Simulation summary

Al2CTe [I-42d, No. 122]
functional: r2SCAN meta-GGA
lattice thermal conductivity along a at 300 K by the Boltzmann equation in r2SCAN: 19.50 W/(m K)
lattice thermal conductivity along b at 300 K by the Boltzmann equation in r2SCAN: 19.50 W/(m K)
lattice thermal conductivity along c at 300 K by the Boltzmann equation in r2SCAN: 22.67 W/(m K)
free path beyond which half of the heat is carried at 300 K by the Boltzmann equation in r2SCAN: 188.2 nm
mean lattice thermal conductivity with one isotope of each element at 300 K by the Boltzmann equation in r2SCAN: 21.83 W/(m K)
share of the heat-carrying phonons' scattering that is by four-phonon collisions at 300 K by the Boltzmann equation in r2SCAN: 3.4 %

HgBeSe2 [I-42d, No. 122]
functional: r2SCAN meta-GGA
lattice thermal conductivity along a at 300 K by the Boltzmann equation in r2SCAN: 1.55 W/(m K)
lattice thermal conductivity along b at 300 K by the Boltzmann equation in r2SCAN: 1.55 W/(m K)
lattice thermal conductivity along c at 300 K by the Boltzmann equation in r2SCAN: 1.41 W/(m K)
free path beyond which half of the heat is carried at 300 K by the Boltzmann equation in r2SCAN: 68.0 nm
mean lattice thermal conductivity with one isotope of each element at 300 K by the Boltzmann equation in r2SCAN: 1.51 W/(m K)
share of the heat-carrying phonons' scattering that is by four-phonon collisions at 300 K by the Boltzmann equation in r2SCAN: 26.9 %

ternary skutterudite Ge3Ir2Se3
functional: r2SCAN meta-GGA
lattice thermal conductivity along a at 300 K by the Boltzmann equation in r2SCAN: 9.95 W/(m K)
lattice thermal conductivity along b at 300 K by the Boltzmann equation in r2SCAN: 9.95 W/(m K)
lattice thermal conductivity along c at 300 K by the Boltzmann equation in r2SCAN: 9.37 W/(m K)
free path beyond which half of the heat is carried at 300 K by the Boltzmann equation in r2SCAN: 119.2 nm
mean lattice thermal conductivity with one isotope of each element at 300 K by the Boltzmann equation in r2SCAN: 10.02 W/(m K)
share of the heat-carrying phonons' scattering that is by four-phonon collisions at 300 K by the Boltzmann equation in r2SCAN: 2.0 %

YCr(BO3)2 [R-3, No. 148]
functional: r2SCAN meta-GGA
remark: without scattering by spins
lattice thermal conductivity along a at 300 K by the Boltzmann equation in r2SCAN: 13.15 W/(m K)
lattice thermal conductivity along b at 300 K by the Boltzmann equation in r2SCAN: 13.15 W/(m K)
lattice thermal conductivity along c at 300 K by the Boltzmann equation in r2SCAN: 10.79 W/(m K)
mean lattice thermal conductivity with one isotope of each element at 300 K by the Boltzmann equation in r2SCAN: 12.47 W/(m K)
lattice thermal conductivity in its best direction at 300 K by the Boltzmann equation in r2SCAN: 13.15 W/(m K)

Zn2GeTe4 [I-42m, No. 121]
functional: r2SCAN+rVV10
lattice thermal conductivity along a at 300 K by the Boltzmann equation in r2SCAN: 3.94 W/(m K)
lattice thermal conductivity along b at 300 K by the Boltzmann equation in r2SCAN: 3.94 W/(m K)
lattice thermal conductivity along c at 300 K by the Boltzmann equation in r2SCAN: 5.58 W/(m K)
free path beyond which half of the heat is carried at 300 K by the Boltzmann equation in r2SCAN: 82.8 nm
mean lattice thermal conductivity with one isotope of each element at 300 K by the Boltzmann equation in r2SCAN: 4.58 W/(m K)
share of the heat-carrying phonons' scattering that is by four-phonon collisions at 300 K by the Boltzmann equation in r2SCAN: 9.0 %

PbCu2FeSe4 [I-42m]
functional: r2SCAN meta-GGA
remark: without scattering by electrons or spins; metallic, and in good metals electrons carry most of the heat; the lattice part leaves out scattering by electrons, so may be too high
lattice thermal conductivity along a at 300 K by the Boltzmann equation in r2SCAN: 2.91 W/(m K)
lattice thermal conductivity along b at 300 K by the Boltzmann equation in r2SCAN: 2.91 W/(m K)
lattice thermal conductivity along c at 300 K by the Boltzmann equation in r2SCAN: 2.19 W/(m K)
mean lattice thermal conductivity with one isotope of each element at 300 K by the Boltzmann equation in r2SCAN: 2.69 W/(m K)
lattice thermal conductivity in its best direction at 300 K by the Boltzmann equation in r2SCAN: 2.91 W/(m K)

RbAgHfTe3 [P2_1/m, No. 11]
functional: r2SCAN meta-GGA
lattice thermal conductivity along a at 300 K by the Boltzmann equation in r2SCAN: 0.50 W/(m K)
lattice thermal conductivity along b at 300 K by the Boltzmann equation in r2SCAN: 1.43 W/(m K)
lattice thermal conductivity along c at 300 K by the Boltzmann equation in r2SCAN: 0.64 W/(m K)
free path beyond which half of the heat is carried at 300 K by the Boltzmann equation in r2SCAN: 21.7 nm
mean lattice thermal conductivity with one isotope of each element at 300 K by the Boltzmann equation in r2SCAN: 0.93 W/(m K)
share of the heat-carrying phonons' scattering that is by four-phonon collisions at 300 K by the Boltzmann equation in r2SCAN: 11.3 %

ZnGeAsP [I2_12_12_1, No. 24]
functional: r2SCAN meta-GGA
lattice thermal conductivity along a at 300 K by the Boltzmann equation in r2SCAN: 22.22 W/(m K)
lattice thermal conductivity along b at 300 K by the Boltzmann equation in r2SCAN: 23.24 W/(m K)
lattice thermal conductivity along c at 300 K by the Boltzmann equation in r2SCAN: 22.04 W/(m K)
free path beyond which half of the heat is carried at 300 K by the Boltzmann equation in r2SCAN: 288.7 nm
mean lattice thermal conductivity with one isotope of each element at 300 K by the Boltzmann equation in r2SCAN: 23.43 W/(m K)
share of the heat-carrying phonons' scattering that is by four-phonon collisions at 300 K by the Boltzmann equation in r2SCAN: 7.7 %